According to PET-OMAD-S+D3(BJ) (machine-learned potential), the (100) surface of KAuCl4 (space group I4/mcm) (7.1 Å film) has an E_surf of 0.23 J m⁻².